{"compound": "Sc2FeCuCo4C2", "space_group": "I4/mmm", "system": "8 GPa", "method": "HSE06 hybrid DFT", "density of states within about 0.2 eV of the Fermi energy [states/eV per atom]": 0.371}
{"compound": "L12 PtNi3", "space_group": "Pm-3m", "system": "+0.5% biaxial strain in the (001) plane", "method": "r2SCAN meta-GGA", "density of states within about 0.2 eV of the Fermi energy [states/eV per atom]": 1.230, "avg. Fermi velocity vF [10⁵ m/s]": 2.979, "near-EF spin polarization [%]": -74.60, "largest atomic spin magnetic moment [μB]": 0.884, "E_strained − E_unstrained [meV per atom]": 0.585, "avg. in-plane stress (+ = tension) [GPa]": 1.494}
{"compound": "Ba2CuZnGe2", "space_group": "P-6m2", "system": "same cell size and shape as Ba2CuZnSn2", "method": "optB88-vdW", "density of states within about 0.2 eV of the Fermi energy [states/eV per atom]": 0.796}
{"compound": "ZrCu2Ga2", "space_group": "I4/mmm", "method": "WC", "density of states within about 0.2 eV of the Fermi energy [states/eV per atom]": 0.433}